With scalar-relativistic r2SCAN, we obtain for an isolated pair of neutral Kr and Sn atoms (lowest electronic state found) an energy of the highest occupied orbital at an internuclear distance of 0.7 Å of -3.25 eV, an energy of the highest occupied orbital at an internuclear distance of 0.8 Å of -3.33 eV, an energy of the highest occupied orbital at an internuclear distance of 0.9 Å of -3.32 eV, an energy of the highest occupied orbital at an internuclear distance of 1 Å of -3.41 eV, an energy of the highest occupied orbital at an internuclear distance of 1.1 Å of -3.49 eV and an energy of the highest occupied orbital at an internuclear distance of 1.2 Å of -3.54 eV.
With rev-vdW-DF2, we obtain for CH2N on Si-terminated C54-TiSi2(111) a d(C_ads–Ti_surf), shortest of 2.35 Å, a d(N_ads–Si_surf), shortest of 1.81 Å, a d(N_ads–Ti_surf), shortest of 2.17 Å, an intramolecular C–H bond length of the adsorbed species of 1.09 Å and an intramolecular C–N bond length of the adsorbed species of 1.39 Å.
Calculations on the Si-terminated MoSi2(10-11) slab (hexagonal bulk structure) with SiFN(CH3)2 adsorbed with r2SCAN+rVV10//rev-vdW-DF2 (remark: the same calculation in rev-vdW-DF2 missed its lab check) yield a formation energy referenced to gas-phase CH4, NH3, SiH4, HF and H2 of -1.15 eV.
With RPBE, we obtain for the fcc Rh(111) / 7 atomic planes of N-terminated rock-salt TiN(111) / fcc Rh(111) junction (listed from the bottom up, matched at 9:7:9 surface cells, strained by up to 1.2%, each crystal's close-packed rows turned from the last one's by 19° then 19°, the two leads twinned) (remark: the same calculation in r2SCAN missed its lab check; an idealized interface) a work of adhesion Wad of the interface between TiN and the top Rh layer of 1.24 J/m2.
With ωB97M-V//r2SCAN+rVV10, we obtain for the reaction O-H* + BCl3 → O-BCl2* + HCl on amorphous Al2O3 surface bearing 7.2 OH groups per nm² (lateral cell area: 1.11 nm²) (remark: r2SCAN+rVV10 missed its lab check on barriers; a lower path may exist; includes a surface proton's move; one patch of a glass that a learned potential made; other bonds change too; the saddle may be that of another motion; the slab has a lower form) a ΔE‡ (from the adsorbed state) of 0.68 eV.
With r2SCAN+rVV10, we obtain for the reaction Ta-O + NH3 → Ta-NH2 + H-O of one molecule with one Ta-O bond in amorphous Ta2O5 (at one 2.04 Å bond picked for a low transition state, with the attacked Ta bonded to 6 O, and the leaving O to 2 Ta at an angle of 110° to the bond, before the molecule comes) (remark: a learned potential made the glass) a partial charge of the attacked tantalum from Bader analysis of 2.97 e and a Bader effective charge of the departing O atom of -1.12 e.
With r2SCAN+rVV10, we obtain for the reaction Et* → CH2=CH2* + H* (ligand's decomposition on a metal; following C2H6 → Et* + H) on bare Mo(110) (1.12 nm² cell) a Bader atomic charge Q(H) of the reacting atom in the transition-state structure of -0.22 e.
With r2SCAN + Boltzmann transport with a constant relaxation time, we obtain for C14 HfAl2 (space group P6_3/mmc, no. 194) (r2SCAN-optimized geometry) (remark: this method missed its lab check on Hall coefficients for a constant mean free path; a component's sign depends on the scattering that is assumed) an ordinary RH at 295 K (H ∥ a, low-field limit, negative if electron-like) of 20.4 ×10⁻¹⁰ m³/C, an ordinary Hall coefficient R0 in the low-field limit (T = 295 K, H ∥ c, negative for electrons) of -8.54 ×10⁻¹⁰ m³/C and an ordinary Hall coefficient R0 in the weak-field limit at 295 K, averaged over directions (negative for electron-like carriers) of 10.7 ×10⁻¹⁰ m³/C.
Calculations on an interstitial Pb atom in fluorinated silicate glass (SiOF) containing 7% F (in the 0 charge state, mean over the most stable site of each cell) with DFT-r2SCAN (remark: not checked against measurements; the glass is a bond-switching model) yield a formation energy in the Pb-rich limit (bulk Pb reference) of 2.57 eV and an insertion energy relative to an isolated Pb atom of -0.24 eV.
With DFT-HSE06, we obtain for F on O's site next to Mg on Si's site in α-quartz SiO2 (space group P3221) (charge 0, spin 1/2, about C1 symmetry, nucleus: O with 2 Si at 1.60 to 1.62 Å, 2.56 Å from the atom with the most spin) (remark: HSE06, which gave the structure, may spread the hole too far) an oxygen-17 hyperfine interaction tensor eigenvalue closest to zero of 0.12 MHz, an intermediate-magnitude principal value of the ¹⁷O hyperfine tensor of -0.18 MHz, a ¹⁷O A-tensor eigenvalue of largest magnitude of -21.8 MHz and a core contribution to the ¹⁷O Fermi contact term of 5.71 MHz.
Calculations on a Si dangling bond back-bonded to two Si atoms and one O atom near the interface of a Si(001)/SiO2/La-doped HfO2 stack (0.4 Å from the bottom SiO2/Si(001) interface (interface 4), on the Si side) with DFT-HSE06 (remark: one site in one model) yield a net spin moment of the cell at charge +1 of 0.00 Bohr magnetons, a nearest-neighbor distance of the Si atom, to O, charge state +1 of 1.61 Å and an atomic charge of Si in the intrinsic atomic orbital basis, charge state +1 of 0.85 e.
With scalar-relativistic ωB97M-V, we obtain for the isolated neutral He–Ar diatomic system (lowest state found, E(AB) − E(A) − E(B)) (remark: the same calculation in r2SCAN missed its lab check on noble gases' repulsion below 80 eV) an interatomic potential energy U(r) at r = 0.6 Å of 77.00 eV, an interatomic potential energy U(r) at r = 0.7 Å of 50.03 eV, an interatomic potential energy U(r) at r = 0.8 Å of 35.63 eV, an interatomic potential energy U(r) at r = 0.9 Å of 26.71 eV, an interatomic potential energy U(r) at r = 1 Å of 19.86 eV and an interatomic potential energy U(r) at r = 1.1 Å of 14.70 eV.
Calculations on a Zn atom (neighbours O at 2.02, 2.04, 2.07, 2.11 and 2.13 Å; nearest metal Zn at 2.81 Å; 3.73 Å from the defect) at interstitial H (charge 0; as H on metal; nearest metals Zn at 1.7 Å, In at 2.1 Å, In at 2.5 Å, Zn at 2.9 Å and Zn at 3.0 Å) in amorphous In-Zn-O with In:Zn = 1:2 with DFT-r2SCAN (remark: a learned potential made the glass; the structure isn't a minimum in HSE06; the isotropic part lacks core polarization; this form is never the stable one in HSE06) yield an isotropic HFCC of ⁶⁷Zn of -9.9 MHz, a ⁶⁷Zn HFC tensor principal value of least magnitude of -7.9 MHz, an intermediate-magnitude principal value of the ⁶⁷Zn hyperfine tensor of -9.9 MHz and a ⁶⁷Zn hyperfine principal value (largest in magnitude) of -11.9 MHz.
With rev-vdW-DF2, we obtain for the reaction Rh(C2H5)Cl2* + H* → RhCl2* + C2H6* on the Rh(111) surface a stretched Rh-C bond length in the TS geometry (bond breaking) of 2.16 Å, a r(C···H) of the newly forming bond in the transition structure of 1.63 Å, a ν‡ (magnitude of the imaginary frequency, fixed slab) of 775 cm^-1, a net adsorbate charge at the transition state from Bader analysis of -0.37 e and a ZPE correction to Ea,fwd of 0.04 eV.
Calculations on an O atom (bonded to 3 In and 1 Ga at 2.10 to 2.20 Å) in amorphous In-Ga-O with In:Ga = 3:1 (quenched sample no. 4, free of defects) with r2SCAN with semicore states (remark: such values missed their lab check; a learned potential made the glass) yield a C_Q(¹⁷O) of 2.31 MHz.
With r2SCAN+rVV10, we obtain for tetrakis(dimethylamido)hafnium adsorbed on a full inhibitor layer of (dimethylamino)trimethylsilane (bound by SiMe3(NMe2) + H* → SiC3H9* + C2H7N; 3.0 per nm²) on hydroxylated (-111) surface of monoclinic ZrO2, with 4.5 bridging OH groups per nm² (lateral cell area: 1.33 nm²) (remark: not checked against measurements) an energy change on adsorption of the intact molecule (negative if bound) of -0.70 eV.
With r2SCAN+rVV10, we obtain for w-GaN:Y with Y at 33.3% of cation sites (no applied stress, one SQS realization with cell contents Ga32Y16N48) (remark: not checked against measurements) a unit-cell edge length a of 3.398 Å and a unit-cell parameter c of 5.298 Å.
With transition-state theory on r2SCAN+rVV10, we obtain for the reaction HfI4 → HfI3* + I* at a full inhibitor layer of (dimethylamino)trimethylsilane (bound by SiMe3(NMe2) → SiC5H14N* + ½ H2; 1.9 per nm²) on clean Ru(0001) (supercell area 1.57 nm², p_gas = 10 Pa) (remark: not checked against measurements; from a constrained structure, not a true saddle; the inhibitors move aside, over an unknown barrier; the top may be a constrained point on the way into the layer; with estimated vibrations) a lg of the reactive collision probability at the surface at 250 °C of -0.7.
Calculations on NiAl (space group Pm-3m, no. 221) (under uniaxial strain perpendicular to (111), in-plane lattice parameters fixed) with DFT-PBEsol yield a true stress in tension at 1.2% strain of 3.87 GPa, a true stress in tension at 3% strain of 8.84 GPa, a true stress in tension at 6% strain of 15.5 GPa, a true stress in tension at 9% strain of 20.2 GPa and a true stress in tension at 12% strain of 23.6 GPa.
Calculations on w-AlN:In with In at 16.7% of cation sites ((0001) film, εxx = εyy = +2%, single SQS cell (Al40In8N48)) with DFT-PBEsol (remark: the same calculation in r2SCAN+rVV10 missed its lab check) yield a kt^2 of 10.2 %.
With r2SCAN with half a core hole, we obtain for an O atom (neighbours Zn at 2.04 Å (which has 5 O), In at 2.08 Å (5 O), In at 2.09 Å (6 O)) in amorphous mixed oxide of indium, gallium and zinc in the atomic proportions 10:1:1 (sample from quench run 3, no defects, structurally rearranged to lower energy, line broadening of 1 eV, absolute energy scale set by the measured peak of ZnO) (remark: not checked against measurements; a learned potential made the glass) a X-ray absorption cross-section σ at O K-edge peak 1 of 4 of 0.69 Mb, an oxygen K-edge photoabsorption cross section at peak 2 of 4 of 0.92 Mb, an O K-edge XANES peak cross-section (peak 3 of 4) of 0.89 Mb and a σ_abs at the 4th of 4 O K-edge maxima of 0.76 Mb.
Calculations on an isolated pair of neutral W and Hg atoms (lowest electronic state found, relative to the separate atoms) with scalar-relativistic LDA (remark: not checked against measurements; lacks spin-orbit coupling, which matters here) yield an interatomic potential energy U(r) at r = 2 Å of 3.745 eV, an interatomic potential energy U(r) at r = 2.2 Å of 0.832 eV, an interatomic potential energy U(r) at r = 2.4 Å of -0.382 eV, an interatomic potential energy U(r) at r = 2.6 Å of -0.782 eV and an interatomic potential energy U(r) at r = 2.8 Å of -0.822 eV.
With LAK on r2SCAN geometries, we obtain for an In atom (neighbours O at 2.05, 2.13, 2.13, 2.19 and 2.22 Å; nearest metal In at 3.06 Å; 4.76 Å from the defect) at an O vacancy (charge +1; the missing O was bonded to 1 In and 2 Ga; nearest metals In at 2.1 Å, Ga at 2.2 Å, Ga at 2.4 Å, Ga at 3.2 Å and In at 3.8 Å) in amorphous mixed oxide of indium, gallium and zinc in the atomic proportions 3:2:1 (remark: not checked against measurements; a learned potential made the glass; the isotropic part lacks core polarization; this form is never the stable one in HSE06) an isotropic ¹¹⁵In HFCC of 43.1 MHz, a principal ¹¹⁵In hyperfine coupling constant of least magnitude of 41.4 MHz, a principal value of A(¹¹⁵In) with the second-largest magnitude of 41.6 MHz and a principal hyperfine parameter Aii of ¹¹⁵In (largest in magnitude) of 46.4 MHz.
With RPBE at r2SCAN's lattice, we obtain for the H_i–S_O complex in monoclinic HfO2 (space group P2_1/c, no. 14) (charge -1, at a 3-fold site of O, C1 symmetry, local vibrational mode: the 3rd highest of 3) a vibrational frequency in the harmonic approximation of 907 cm^-1.
With CCSD(T)//ωB97X-D3(BJ), we obtain for gaseous SiH2Cl (name: chlorosilyl radical) (remark: not checked against measurements) a vertical ionisation energy (VIE) of 8.81 eV, a vertical electron affinity EA_v of 1.14 eV and a VDE (anion) of 2.51 eV.
With DFT-r2SCAN, we obtain for an O atom (bonded to 1 Ga and 2 Zn; 3.75 Å from the defect) at an O vacancy (charge 0; the missing O was bonded to 1 Ga and 2 Zn; nearest metals Zn at 1.4 Å, Ga at 1.5 Å, Zn at 2.2 Å, Ga at 3.2 Å and Ga at 3.5 Å) in amorphous Ga-Zn-O with Ga:Zn = 1:2 (remark: such values missed their lab check; a learned potential made the glass) a C_Q(¹⁷O) of 5.76 MHz and an electric-field-gradient (EFG) asymmetry η of 0.71.
With DFT-PBEsol, we obtain for vacancy-compensated Ga-doped Hf0.5Zr0.5O2 (monoclinic, P21/c) with 12.5% Ga on cation sites and 3.12% vacancies on O sites (epitaxial constraint: polar phase (001), biaxial strain -2%, orientation of lowest energy for this phase, 1 SQS, Hf14Zr14Ga4O62) (remark: not checked against measurements) an average low-frequency dielectric constant at constant strain of 18.1, a clamped static out-of-plane κ for the long axis along the film normal and the 2-fold axis in the film plane of 16.2, a one third of the trace of the optical dielectric tensor of 5.02, a lowest principal static κ at fixed strain of 15.9, an intermediate principal component of the static permittivity tensor (clamped) of 18.8 and a largest principal static dielectric constant at fixed strain of 19.7.
Calculations on the reaction GaH(g) → GaH* (adsorption of a growth species) on clean GaN(000-1) with a 2×2 Ga-adatom reconstruction (1.05 nm² slab cell) with RPBE//r2SCAN+rVV10 (remark: not checked against measurements; a bond of the slab itself opens; includes a rearrangement of the surface) yield an adsorption energy E_ads (negative if bound) of -2.65 eV.
With rev-vdW-DF2, we obtain for the reaction SiHI* → SiI* + H* on Si-terminated IrSi(011) (axes b < a < c) (remark: the saddle has no imaginary mode on a rigid slab) a stretched Si-H bond length in the TS geometry (bond breaking) of 2.37 Å, a net adsorbate charge at the transition state from Bader analysis of 0.16 e and a ZPE correction to Ea,fwd of -0.04 eV.
Calculations on the V_N–Si_N complex in β-Si3N4 (charge -3, spin 1/2, on the N site with 3 Si at a mean 1.74 Å and the N site with 3 Si at a mean 1.74 Å, about C1 symmetry, nucleus: Si with 2 N at 1.79 to 1.83 Å and 2 Si at 2.18 to 2.34 Å, 2.34 Å from the atom with the most spin) with DFT-HSE06 yield a site spin magnetisation (Voronoi-cell integration) of 0.183 electrons, an integrated s spin density inside the atomic PAW sphere of 0.010 electrons, a p-orbital spin population in the atom's PAW sphere of 0.035 electrons and an atomic d spin population ρd (PAW sphere) of 0.018 electrons.
With RPBE, we obtain for NiAs-type RhTe (remark: not checked against measurements) a ballistic conductance per unit area across the (0001) plane of 0.919 ×10¹⁵ S/m², a ballistic conductance per unit area across the (10-10) plane of 0.690 ×10¹⁵ S/m², a ballistic conductance per unit area across the (11-20) plane of 0.705 ×10¹⁵ S/m², a ballistic conductance per unit area across the (10-11) plane of 0.739 ×10¹⁵ S/m² and an orientation-averaged ballistic conductance per unit area of 0.753 ×10¹⁵ S/m².
With r2SCAN+rVV10, we obtain for a Cl atom (bonded to Al; one of 2 alike) of intact adsorbed AlCl3 on Ir(111), with a quarter layer of O in fcc hollows (2×2) (coverage 0.98 per nm²) a length of the Cl–Al bond of 2.09 Å and a height relative to the topmost heavy atom of the surface before adsorption of 2.7 Å.